Measurements on Mg2GeO4 (olivine structure, Pnma) find a longitudinal speed of sound of 7.4 km/s (polycrystal, bulk density 4.028 g/cm3) and a transverse speed of sound of 4.16 km/s (polycrystal, bulk density 4.038 g/cm3). Measurements on Mg2GeO4 (spinel, Fd-3m) find a shear modulus of 110 GPa (single crystal, 298 K). PET-OMAD-S (machine-learned potential) predicts that Mg2GeO4 in Imma has a Voigt–Reuss–Hill shear modulus of 87.82 GPa, a Hill Young's modulus EH of 220.8 GPa, a Poisson's ratio νH in the Hill approximation of 0.257, a longitudinal sound speed in the polycrystalline material of 7.986 km/s, a shear sound speed (polycrystalline) of 4.566 km/s and a Debye temperature derived from elastic moduli of 691.3 K.
vdW-DF2 predicts that KInH₂F₄ in I422, No. 97 has a bulk modulus K of 31 GPa.
B3LYP+SOC gives LaIn₂O₄I in P4/mmm, No. 123 a mean atomic volume of 19.3 A^3/atom.
vdW-DF-C09 predicts that MgTaPt₂ in P4/mmm, No. 123 has a mean density of states in a window of roughly ±0.2 eV centred on EF of 0.380 states/eV per atom and a ⟨vF⟩ of 6.329 10⁵ m/s.